DFT results

- Rh2CoSeS3 (R-3m, rhombohedral): PBEsol (remark: doubtful: the cell and its end members may not have kept one structure) mixing enthalpy with respect to Fd-3m CoRh2S4 and Fd-3m CoRh2Se4 9.496 meV atom⁻¹
- CoRh2Se2S2 (Imma): BEEF-vdW (remark: doubtful: it includes the strain energy of another functional's geometry) mixing enthalpy with respect to Fd-3m CoRh2S4 and Fd-3m CoRh2Se4 12.17 meV atom⁻¹
- CoRh2Se3S (R-3m): r2SCAN mixing enthalpy with respect to Fd-3m CoRh2S4 and Fd-3m CoRh2Se4 9.391 meV atom⁻¹